The Ti_Rh-H_i pair in Rh in Fm-3m (108-site supercell, pair separation 2.07 Å, 4 common host neighbors, H coordinated by 5 Rh) was studied in r2SCAN meta-GGA, where its minimum H-Rh distance equals 1.86 angstrom.
Within r2SCAN meta-GGA, Ni on Ga's site in zinc-blende GaP in F-43m (net spin 2 μB at charge -1 and 1 μB at charge -2) is found to have a generalized coordinate change ΔQ, charge states -1/-2 of 1.88 amu^½ Å and a largest single-atom relaxation between charge states -1 and -2 of 0.11 angstrom.
The band of the antisymmetric Si-C stretch of CH3 bonded to Mo and Si (one mode per cell) at the reacting site before the step F* + SiMe3* → SiMe3F (earlier: SiMe3F dissociates at its bond to F) on uncovered (110) face of molybdenum (cell area 1.1 nm²) was studied in r²SCAN+rVV10 (remark: such values missed their lab check in r2SCAN+rVV10), where its band position (harmonic approximation) equals 644 cm⁻¹.
Within optB88-vdW//rev-vdW-DF2, COOH on ethylbenzene-modified Ru(10-15) (1.8 ethylbenzene molecules nm⁻²) (1.69 nm² cell, PhEt: ethylbenzene) (remark: the same calculation in rev-vdW-DF2 missed its lab check on clean surfaces; the clean surface's cell may differ in width) is found to have an adsorption energy relative to that on the clean surface (positive = destabilized) of -0.06 eV.
a substrate-free ZrO$_2$ film with a thickness of 6 cation layers, cut parallel to the (100) plane of the polar Pca21 crystal (c-axis polarization, clean 1×2 cell, 2 substitutional Sc on Zr and 1 O vacancy per 51 Å² cell, dopants at mid-thickness) was studied in LDA on r²SCAN+rVV10 geometries (remark: not checked against measurements; includes a rearrangement of a face), where its Sc solution energy with bixbyite Sc$_2$O$_3$ as source and monoclinic ZrO$_2$ as sink equals 0.515 eV per Sc and its unsigned change in vacuum-level step relative to the undoped film equals 0.17 eV.
The reaction Si-N + HCl → Si-Cl + H-N of one molecule with one Si-N bond in Si-rich a-SiN:H with 13 at.% H (Si$_{52}$N$_{56}$H$_{16}$ model) (for cleavage of one 1.78 Å bond selected for a low saddle-point energy, between the attacked Si (bonded to 3 N, 1 Si) and the leaving N (bonded to 3 Si, at 103° and 113° to the bond)) was studied in r²SCAN on r²SCAN+rVV10 geometries (remark: not checked against measurements; the glass is a bond-switching model), where its encounter complex energy relative to the infinitely separated molecule and glass equals -0.09 eV.
lone rhenium atom on a free-standing one-layer 1T-ZrS$_2$ membrane with two S vacancies, one in each face and as near each other as possible was studied in HSE06+rVV10 on r²SCAN+rVV10 geometries (remark: the same calculation in r2SCAN+rVV10 missed its lab check; includes a lasting relaxation of the sheet; the empty opening is metastable), where its −ΔE$_{ads}$ at the most stable site, relative to the free atom equals 5.38 eV, its saddle-point energy for passing through, measured from the free-atom limit equals -3.89 eV, its most favourable site energy, adatom on the perfect sheet taken as zero equals -1.35 eV and its transition-state energy for passing through the sheet, relative to an adatom on the pristine sheet equals 0.13 eV.
Within DD-r²SCAN, Ag$_\text{Mg}$ in rock-salt MgO (spin-polarized, total moment 2 μB at charge state +1 and 1 μB at charge state 0) (remark: such values missed their lab check) is found to have an emission linewidth at 0 K for electron capture by the +1 charge state of 0.68 eV and a FWHM at 0 K of the luminescence from hole capture by a centre of charge 0 of 0.65 eV.